{"formula": "vanadium trialuminide", "sg": "I4/mmm", "case": "antisite disorder, D0_22 structure, long-range order parameter S = 0.00 (S = 1 fully ordered, S = 0 random), ferromagnetic initial moments, static lattice, direction-averaged", "xc": "r2SCAN + Kubo-Greenwood on PBEsol geometries", "remark": "not checked against measurements; some moments ended antiparallel, which may not be the lowest order; a cell changed shape, which a film might not allow; this functional tends to overestimate metals' moments", "spin-up residual resistivity (spin parallel to the initial moments) [μΩ-cm]": 300, "residual electrical resistivity of the down-spin subband alone (initial moments taken as spin up) [μΩ-cm]": 280}
{"formula": "RuSi", "sg": "Pm-3m", "case": "in compression along [100], other stresses relaxed", "xc": "r2SCAN meta-GGA", "remark": "past the first instability in r2SCAN", "relative volume change at 12% compressive strain [%]": -6.2, "relative volume change at 14% compressive strain [%]": -6.7, "relative volume change at 16% compressive strain [%]": -5.8, "relative volume change at 17% compressive strain [%]": -4.8, "relative volume change at 18% compressive strain [%]": -3.6}
{"formula": "w-aluminium nitride", "case": "O_N-Sc_Al, charge 0, spin 1/2, about C1 symmetry, nucleus: Al with 4 N at 1.87 to 1.90 Å, 5.28 Å from the atom with the most spin", "xc": "HSE06 hybrid DFT", "remark": "the isotropic part lacks core polarization", "smallest-magnitude principal value of the ²⁷Al hyperfine tensor [MHz]": 27.9, "intermediate-magnitude principal component of A(²⁷Al) [MHz]": 28.2, "largest-magnitude principal value of the ²⁷Al hyperfine tensor [MHz]": 32.4}
{"formula": "surface reaction CH3CH2I_ads → C2H5_ads + I_ads on Ru(0001) with 2.9 × 10¹⁴ cm⁻² of preadsorbed PF3", "case": "supercell area of 1.02 nm²", "xc": "r2SCAN+rVV10//rev-vdW-DF2", "remark": "the same calculation in rev-vdW-DF2 missed its lab check on clean surfaces' barriers; any barrier to entering the layer is left out", "ETS − E(gas-phase reactant) [eV]": -1.32}
{"formula": "amorphous In-Ga-Zn-O (In:Ga:Zn = 4:1:1)", "case": "In atom (bonded to 5 O; 3.08 Å from the defect) at an O vacancy holding one H (charge +1; as H on metal; the missing O was bonded to 3 In; nearest metals In at 2.1 Å, In at 2.3 Å, In at 2.5 Å, In at 3.1 Å and In at 3.2 Å)", "xc": "LAK on r2SCAN geometries", "remark": "such values missed their lab check, which had only other elements; a learned potential made the glass", "¹¹⁵In quadrupolar coupling constant C_Q [MHz]": 324}
{"formula": "hydroxylated monoclinic HfO2(001) surface (7.6 bridging OH/nm²)", "case": "Cl atom (bonded to Cl, and to Hf of the surface; accepting an H bond from O) of intact adsorbed Cl2, adsorbed at an areal density of 0.95/nm²", "xc": "PBEsol ΔSCF on r2SCAN+rVV10 geometries", "remark": "not checked against measurements; less sure, as electrons probably drifted into a level that the hole pulls down", "Cl 2p3/2 binding energy shift relative to Cl bonded to Cl in gas-phase Cl2 [eV]": -2.14}
{"formula": "single Pd adatom at a close-packed step of fcc Co(100)", "xc": "RPBE", "remark": "the same calculation in r2SCAN+rVV10 missed its lab check on barriers", "terrace hopping barrier, upper terrace [eV]": 0.512, "ledge diffusion barrier, hopping at the foot of the step [eV]": 0.225, "downhill hopping barrier across the step, from the upper edge [eV]": 0.862, "saddle-point energy for hopping down the step relative to the terrace-diffusion saddle point [eV]": 0.294, "step-descent barrier by exchange, from the upper step edge [eV]": 0.933, "Schwoebel barrier for exchange at the step edge (descent saddle less terrace saddle) [eV]": 0.365}
{"formula": "the reaction TaF5* → TaF4* + F* on Al-terminated Al3Ta(110) precovered with 5.0 C2H5 per nm²", "case": "1.4 nm² cell", "xc": "harmonic transition-state theory on RPBE//rev-vdW-DF2", "remark": "the layer rearranges into a higher form than its reference, and a lower one may exist; may be too fast, as any rise to the separated fragments isn't counted", "base-10 logarithm of the reaction probability per incident gas molecule at 300 °C, if not blocked by the layer": -18.5}
{"formula": "fluorinated m-ZrO2(-111), F areal density 18.0 × 10¹⁴ cm⁻²", "case": "reaction Zr* + 4 F* + CH3COOH(g) → Zr vacancy + ZrF3(CH3COO)(g) + HF(g) at a top Zr atom (originally bonded to 6 F; already out on the surface, 6.4 Å from its lattice site), 1.33 nm² cell of a rebuilt version of the surface", "xc": "RPBE//r2SCAN+rVV10", "remark": "r2SCAN+rVV10 missed its lab check on which materials etch; the surface has many rebuilt forms, and lower ones may exist; the surface is metastable, as it has a lower form", "energy of the overall reaction per atom removed [eV]": 1.23}
{"formula": "α-cristobalite SiO2(101) with 4.9 single silanols per nm²", "case": "band of the Si-O stretch of OH bonded to Si (mixed with the motion of the slab's own bonds; bend of OH bonded to Si; the higher in wavenumber of 2 such; 2 modes per cell) at the reacting site after the step O-SiH2I* + H2O → O-SiH2(OH)* + HI (earlier: SiH2I2 binds at O-H and loses I as HI), 1.6 nm² cell", "xc": "rev-vdW-DF2", "remark": "the product may have lower forms", "mean length of the bonds involved in the stretch [Å]": 1.638}
{"formula": "a-GaZnO (Ga:Zn = 2:1)", "case": "O atom (bonded to 1 Ga and 2 Zn; 2.85 Å from the defect) at interstitial H (charge +1; as a hydroxyl; nearest metals Zn at 2.4 Å, Ga at 2.4 Å, Ga at 2.5 Å, Zn at 2.6 Å and Ga at 2.7 Å)", "xc": "r2SCAN meta-GGA", "remark": "such values missed their lab check; a learned potential made the glass; the sign means little, as η is near 1", "C_Q (e²qQ/h) of ¹⁷O [MHz]": 4.24, "EFG asymmetry parameter η": 0.90}
{"formula": "polar orthorhombic (Pca21) ZrO2 with Ti on 12.5% of the cation sites", "case": "(111) film at +2% biaxial strain, one quasi-random Zr28Ti4O64 cell, uniform polarization reversal with oxygen crossing the cation planes, through Pbcm", "xc": "HSE06 on r2SCAN+rVV10 geometries", "remark": "not checked against measurements; the polar phase is strongly distorted", "transition-state energy for polarization switching, relative to the initial polar state [meV per formula unit]": 181.1}
{"formula": "β-Si3N4(0001) with 6.0 NH2 and 6.0 NH per nm²", "case": "reaction N-H* + GeMe4 → N-GeMe3* + CH4 (first ligand exchange), 1.50 nm² cell", "xc": "HSE06-D3(BJ)//r2SCAN+rVV10 with a ωB97M-V cluster correction", "remark": "r2SCAN+rVV10 missed its lab check on barriers", "E_act (adsorbed reactants → TS) [eV]": 2.58, "TS energy relative to isolated reactants [eV]": 2.10, "reverse barrier height measured from the adsorbed product state [eV]": 2.95, "overall barrier height including desorption, max(Ej − Ei) over all states i and later states j [eV]": 2.58}
{"formula": "interstitial O near the interface of amorphous ZrO2 on amorphous Al2O3", "case": "2.7 Å into the amorphous Al2O3 from interface 1, bonded to 1 Al + 1 O at charge +2, bonded to 2 Al + 1 Zr at charge -2", "xc": "r2SCAN meta-GGA", "remark": "one site in one model; shallow levels aren't counted; its depth differs with its charge", "equilibrium trap charge state with EF at Ev of a-ZrO2 [e]": 2, "stable charge q with the Fermi energy at the amorphous ZrO2 conduction-band edge [e]": -2}
{"formula": "reaction Co(iPr-amd)2* + H* → Co(iPr-amd)* + HiPr-amd* on Si-terminated CoSi2(111)", "case": "HiPr-amd: N,N'-diisopropylacetamidine, iPr-amd: N,N'-diisopropylacetamidinate", "xc": "harmonic transition-state theory on optB88-vdW//rev-vdW-DF2", "remark": "the same calculation in rev-vdW-DF2 missed its lab check on barriers; the saddle is only one stage's, and another may be higher; DFT didn't follow the whole path", "log10 of the site-normalized forward rate constant in s⁻¹ at unit coverages, 200 °C": -1.6, "log10 of the site-normalized forward rate constant in s⁻¹ at unit coverages, 300 °C": 0.7, "log10 of the site-normalized forward rate constant in s⁻¹ at unit coverages, 400 °C": 2.3, "base-10 logarithm of the per-site reverse rate constant in s⁻¹ at 300 °C and unit coverages": -19.5}
{"formula": "O_i point defect near the interface of a-Al2O3 on a-In3GaZn2O8", "case": "2.9 Å deep in amorphous Al2O3 measured from interface 2, +2 state with 2 Al and 1 In neighbours, -2 state with 2 Al and 1 Zn neighbours", "xc": "HSE06 hybrid DFT", "remark": "one site in one model; a metastable level; the defect moves or rebonds away from this site; its depth differs with its charge; this method missed its lab check", "trap energy ET − EV for the 0/-1 transition, with respect to the a-In3GaZn2O8 valence band [eV]": 2.05, "EC − Et (0/-1, a-In3GaZn2O8) [eV]": 0.21, "trap energy ET − EV for the 0/-1 transition, with respect to the a-Al2O3 valence band [eV]": 2.52, "EC − Et (0/-1, a-Al2O3) [eV]": 2.91}
{"formula": "amorphous In-Zn oxide (In:Zn = 2:1)", "case": "O atom (of a hydroxyl; neighbours In at 2.23 Å (which has 5 O), In at 2.25 Å (5 O), In at 2.29 Å (6 O); H at 0.993 Å; 0.99 Å from the defect) at interstitial H (charge +1; as a hydroxyl; nearest metals Zn at 2.3 Å, In at 2.6 Å, In at 2.7 Å, In at 2.8 Å and In at 3.0 Å)", "xc": "LAK on r2SCAN geometries", "remark": "such values missed their lab check; a learned potential made the glass", "C_Q (e²qQ/h) of ¹⁷O [MHz]": -5.22, "EFG asymmetry parameter η": 0.23}
{"formula": "step Mo(CH2CHCH2)4* + O* → Mo(CH2CHCH2)3* + CH2CH(CH2)O* on Mo(110) with a preadsorbed O coverage of 9.1 nm⁻²", "case": "supercell area of 1.75 nm²", "xc": "harmonic transition-state theory on r2SCAN+rVV10//rev-vdW-DF2", "remark": "the same calculation in rev-vdW-DF2 missed its lab check on clean surfaces' barriers; the barrier may be far too high, as the path may not begin at the reactant's lowest pose; the path's real top is probably higher; only an estimate, as no saddle converged; may be too fast, as any rise to the separated fragments isn't counted", "log10 of the site-normalized forward rate constant in s⁻¹ at unit coverages, 200 °C": -14.5, "log10 of the site-normalized forward rate constant in s⁻¹ at unit coverages, 300 °C": -9.5, "log10 of the site-normalized forward rate constant in s⁻¹ at unit coverages, 400 °C": -6.1}
{"formula": "tantalum monocarbide", "sg": "Fm-3m", "case": "free-standing 0.67 nm thick (100) film, 3 atomic layers thick, [001] transport direction, T = 300 K", "xc": "r2SCAN meta-GGA", "remark": "not checked against measurements", "ballistic electrical conductance per unit transverse length [G₀/nm]": 7.65, "ballistic conductance per unit area [×10¹⁵ S/m²]": 0.885, "ballistic conductance per unit area relative to bulk": 0.941, "conductivity relative to bulk at the same constant relaxation time": 0.777}
{"formula": "cubic lanthanum(III) oxide", "case": "Mg_La, Wyckoff site 8a, coordination number 6 with O ligands, mean distance 2.45 Å, each chemical potential equal to the energy per atom of the pure element", "xc": "rev-vdW-DF2 with HSE06 band edges", "remark": "not checked against measurements", "formation energy with the Fermi level at midgap [eV]": 3.98, "most stable charge state with the Fermi level at midgap [e]": -1}
{"formula": "product complex of the gas-phase protolysis NiCp2 + PH3 → Ni(PH2)Cp + CpH", "case": "triplet multiplicity", "xc": "PBE0-D3(BJ)//ωB97X-D3(BJ)", "remark": "not checked against measurements", "enthalpy relative to the separated reactants at 298 K [kJ/mol]": 69.9}
{"formula": "the reaction Al(CH3CH(CH2)CH3)2Cl* → Al(CH3CH(CH2)CH3)2* + Cl* on Al-terminated NiAl(100)", "xc": "harmonic transition-state theory on rev-vdW-DF2", "remark": "this method missed its lab check on barriers", "200 °C forward rate constant, log10(k/s⁻¹)": 10.5, "300 °C forward rate constant, log10(k/s⁻¹)": 11.0, "400 °C forward rate constant, log10(k/s⁻¹)": 11.3, "base-10 logarithm of the per-site reverse rate constant in s⁻¹ at 300 °C and unit coverages": 9.1, "log10 of the reactive sticking probability at 300 °C": 0.0}
{"formula": "amorphous In-Ga-Zn oxide (In:Ga:Zn = 3:2:1)", "case": "O atom (neighbours In at 2.02 Å (which has 5 O), In at 2.06 Å (5 O), In at 2.10 Å (6 O)), defect-free, quenched sample 7, 1 eV broadening, energy scale calibrated to ZnO's measured peak", "xc": "r2SCAN with a full core hole", "remark": "such values missed their lab check; a learned potential made the glass", "O K-edge XANES onset energy at σ = 0.25 Mb [eV]": 531.46, "center of mass of the O K-edge XAS spectrum between 528 and 548 eV [eV]": 538.39, "position of the 1st of 3 absorption peaks at the O K edge [eV]": 533.1, "energy of the 2nd of 3 peaks in the O K-edge XANES [eV]": 536.0, "O K-edge photoabsorption peak location (no. 3 of 3) [eV]": 544.2}
{"formula": "the reaction SiI2N(CH3)2* → SiIN(CH3)2* + I* on Si-terminated ZrSi2(021) (axes c < a < b)", "xc": "harmonic transition-state theory on RPBE//rev-vdW-DF2", "remark": "no saddle was found on the path", "base-10 logarithm of the per-site reverse rate constant in s⁻¹ at 300 °C and unit coverages": 1.1}
{"formula": "a single Mg adatom at a close-packed step of V(110)", "xc": "transition-state theory on RPBE with PBEsol's prefactor", "remark": "the same calculation in r2SCAN+rVV10 missed its lab check on barriers; only a scale, as the barrier is under 3 kT", "per-path rate constant for hopping along the foot of the step at 25 °C [s⁻¹]": 1.6e+11, "per-path rate constant for hopping along the foot of the step at 100 °C [s⁻¹]": 2.8e+11, "per-path rate constant for hopping along the foot of the step at 250 °C [s⁻¹]": 5.2e+11, "per-path rate constant for hopping along the foot of the step at 400 °C [s⁻¹]": 7.3e+11}
{"formula": "a-InGaO (In:Ga = 3:1)", "case": "In atom (bonded to 6 O at 2.10 to 2.27 Å), pristine, quenched model 7", "xc": "r2SCAN with semicore states", "remark": "such values missed their lab check, which had only other elements; a learned potential made the glass; the sign means little, as η is near 1", "¹¹⁵In quadrupolar coupling constant C_Q [MHz]": 183}
{"formula": "adlayer of iPr-amd on Al-terminated Ni2Al3(10-11)", "case": "1.93 nm² cell, iPr-amd: N,N'-diisopropylacetamidinate", "xc": "optB88-vdW//rev-vdW-DF2", "remark": "not checked against measurements; a forced packing, past saturation", "ΔEf per adsorbate at θ = 2.6 nm⁻² (ref. CH4(g), NH3(g), H2(g)) [eV]": 5.55}
{"formula": "monoclinic zirconium oxide", "sg": "P21/c", "case": "Tc_Zr, total magnetic moment 2 μB for q = +1 and 3 μB for q = 0", "xc": "HISS + one-dimensional multiphonon theory with HSE06 coupling", "remark": "the host also self-traps holes; from an extrapolated curve; depends on where the coupling is taken; such values missed their lab check badly, and real capture can be far faster", "hole capture cross section by direct multiphonon emission at 300 K for the defect in charge state 0 [cm²]": 3.8e-17}
{"formula": "InAlP2 (P-4m2) with Si on 3.12% of the P sites (6.8×10²⁰ cm⁻³)", "case": "ordered alloy, periodic array of neutral dopants, at the undoped r2SCAN lattice, no spin-orbit coupling", "xc": "LAK on r2SCAN geometries", "remark": "not checked against measurements", "supercell magnetic moment per dopant atom [μ_B]": 1, "local magnetic moment of Si [μ_B]": 0.15, "spin magnetic moment on the atoms coordinating Si [μ_B]": 0.14}
{"formula": "GaN(0001), with three Cl for every four top Ga atoms", "case": "ligand transfer Cl* + H(Me2amd) → Me2amd* + HCl (Me2amd = N,N'-dimethylacetamidinate), which hands Me2amd to a top Ga atom (originally bonded to 3 N and 2 Cl), 1.05 nm² cell", "xc": "RPBE//r2SCAN+rVV10", "remark": "not checked against measurements; includes a rearrangement after desorption; the polar slab has an unscreened field", "E_des of the gaseous product [eV]": -1.33}
{"formula": "diamond cubic elemental silicon", "sg": "Fd-3m", "case": "B_Si-Ga_Si, charge 0, atom: Si with 3 Si at 2.34 to 2.37 Å and 1 Ga at 2.41 Å, 2.4 Å from the defect", "xc": "HSE06 ΔSCF on r2SCAN geometries", "remark": "such values missed their lab check; the ground state's spin is unsure; HSE06 may give another structure; one k-point can split like atoms by about 0.3 eV; the frozen core may make Si's shifts 10 to 20% too large", "Si 2p core-electron binding energy shift (ΔCEBE) relative to the pristine lattice [eV]": -0.53}
{"formula": "RuO4/fluorinated rutile-SnO2(110) (F_t 4.7 nm⁻², F_br 4.7 nm⁻²)", "case": "0.78 intact molecules per nm²", "xc": "HSE06-D3//r2SCAN+rVV10", "remark": "not checked against measurements; depends on the slab's thickness", "E_ads (negative for stable adsorption) [eV]": -0.48}